Computed values

Calculations on a free-standing 2D crystal of PbSb<sub>2</sub>Te<sub>4</sub> (bilayer, 0° twist, Te atop Sb) with HSEsol yield a calculated bandgap energy of 0.74 eV.
With DFT-LDA, we obtain for MnSSeZn in P3m1 ((4,4) superlattice) a net magnetization of 1.25 μB/atom.
Calculations on AlTi in P-3m1 ((2,2) superlattice) with GGA-PBEsol yield a ρλ figure of merit for c-axis transport of 29.09 10⁻¹⁶ Ω m².
With GGA-PBEsol, we obtain for Al2AsP in P-4m2 (1 + 1 superlattice) a mean atomic volume of 21.7 Å3/atom.
With MACE-MPA-0 (machine-learned potential), we obtain for GeNiPdSi in Pm a mean atomic volume of 14.2 Å3/atom.
Calculations on a free-standing 2D crystal of GaS (2L, θ = 180°, S atop Ga) with HSE06@PBE yield a VBM depth below vacuum of 6.44 eV.
Calculations on Al<sub>2</sub>Co<sub>2</sub>TiW in Imm2 ((1,1) superlattice) with MACE-MPA-0 (machine-learned potential) yield a ΔH<sub>f</sub> of -0.33 eV per atom.
Calculations on ZnCdTe2 in P3m1 (3 + 3 superlattice) with HSE06@PBE yield a calculated bandgap energy of 1.36 eV.
With DFT-LDA, we obtain for a free-standing 2D crystal of GaSSbSe<sub>2</sub> (parallel-stacked bilayer, Se on top of Se) (remark: doubtful) an EA of 4.90 eV.
Calculations on CHf<sub>2</sub>N<sub>3</sub>Zr<sub>2</sub> in C2/m ((2,2) superlattice) with GGA-PBEsol yield a ΔH<sub>f</sub> of -1.77 eV per atom.
With r2SCAN meta-GGA, we obtain for a free-standing 2D crystal of S<sub>2</sub>Ta (bilayer, 180° twist, S on top of S) an electron work function of 6.08 eV.
With GGA-PBEsol, we obtain for C<sub>2</sub>NbTa<sub>2</sub>V in P3m1 ((1,1) superlattice) an average DOS within approximately ±0.4 eV of the Fermi level of 0.462 states/eV per atom.
Calculations on a free-standing 2D crystal of Al<sub>2</sub>S<sub>4</sub>Zn (bilayer, 180° twist, S on top of S) with PBE+D3(BJ) (remark: doubtful) yield an electron work function of 3.21 eV.
With AM05, we obtain for Au<sub>6</sub>BrIP<sub>2</sub>Rb<sub>2</sub> in P3m1 ((1,1) superlattice) a ΔH<sub>f</sub> of -0.21 eV per atom.
Calculations on ScInGaN3 in Imm2 with GGA-PBE yield an electron band mass of 0.14 mₑ.
With PW91, we obtain for IrMo<sub>2</sub>Nb<sub>2</sub>PtW<sub>2</sub> in P1 ((4,4) superlattice) an average DOS within approximately ±0.4 eV of the Fermi level of 1.008 states/eV per atom.
With GGA-PBE, we obtain for CoPd<sub>3</sub>S<sub>2</sub>Te<sub>2</sub> in P3m1 a volumetric mass density of 7.873 g/cc, an average nearest-neighbor distance of 2.583 Å, a lattice constant a of 3.854 Å, a c of 11.44 Å and an average nearest-neighbor distance around S (CN = 6) of 2.621 Å.
With GGA-PBE, we obtain for Heusler AlFe<sub>2</sub>V an average DOS within approximately ±0.4 eV of the Fermi level of 0.296 states/eV per atom.
With GGA-PBEsol, we obtain for Fe<sub>4</sub>MnPd<sub>2</sub>Pt in Pmmm ((2,2) superlattice) an average nearest-neighbor distance around Mn (CN = 12) of 2.577 Å.
Calculations on a sheet of WS2 (two layers, parallel, S over S) with optB88-vdW yield an EA of 4.13 eV.
Calculations on HfSi2C3 in P63mc with r2SCAN meta-GGA yield an electron band mass of 0.69 mₑ.
Calculations on ZnCdS2 in Pmmm (3 + 3 superlattice) with r2SCAN meta-GGA yield a mean atomic volume of 18.3 Å3/atom.
With MS2, we obtain for a free-standing 2D crystal of BiSbSe<sub>3</sub> (bilayer, 180° twist, Se above subsurface Se) (remark: doubtful) a VBM depth below vacuum of 5.49 eV.
With GLLB-SC, we obtain for AlAsGaP in P-4m2 ((4,4) superlattice) (remark: doubtful) an electron band mass of 0.34 mₑ.